Simulation summary

| crystal | space group | theory | remark | result |
|---|---|---|---|---|
| Co3Pt6Cu2Ni | C2/m | HSE12 | - | calculated electronic band gap 0.00 eV |
| NbMo3Pd8 | C2/m | HSE | - | atomic volume 14.8 A^3/atom |
| Ti4CoCu3 | P4mm | MACE-MPA-0 (machine-learned potential) | without LO-TO splitting | maximum zone-center phonon frequency (no LO-TO splitting) 286 1/cm |
| MgZnSn | F-43m | AM05+SOC | - | atomic volume 21.5 A^3/atom |
| Cd2ZnSTe2 | I-4m2 | PET-OMAD-S+D3(BJ) (machine-learned potential) | - | ΔH_f -0.40 eV per atom |
| InAl2P3 | P3m1 | r²SCAN | - | wavenumber of the lowest-lying optical phonon at the Brillouin zone centre (negative if imaginary) 69.21 1/cm; directionally averaged lattice thermal conductivity κ_L at 300 K 36.41 W/(m·K); basal-plane (⊥ c) lattice thermal conductivity at T = 300 K 44.50 W/(m·K); κ_L along the c axis at 300 K 20.22 W/(m·K); average κ_L at 300 K (isotopically pure) 36.50 W/(m·K) |
| W5Ti3 | P-4m2 | PET-MAD-S 1.6 (machine-learned potential) | - | ΔH_f 0.03 eV per atom |
| Hf2Sn2Te3S5 | P1 | HSE06+D3(BJ) | doubtful: the gap is so narrow that the bands may be inverted | effective mass of electrons 0.30 m₀ |